Calculated properties

tetragonal ordered Cs1.5Rb0.5PdH4 [#81] by SOGGA (remark: doubtful: it includes the strain energy of another functional's geometry) => ΔH_mix relative to Cs2PdH4 (P42/mnm) and Rb2PdH4 (P42/mnm) 1.899 meV/atom